Compound	System	Functional	Remark	Quadrupole coupling C_Q of ⁶⁷Zn [MHz]
a-InGaZnO4 obtained at a quenching rate of 270 K ps⁻¹	Zn atom (bonded to 5 O; to 4 O without the defect; 2.45 Å from the defect) at interstitial H (charge -1; as a hydroxyl; nearest metals Zn at 2.4 Å, Zn at 2.4 Å, In at 2.5 Å, Ga at 2.6 Å and In at 2.6 Å)	LAK on r²SCAN geometries	such values missed their lab check; a learned potential made the glass; metals trap two of the electrons, and in HSE06 such forms are almost never as stable as charge +1	-17.4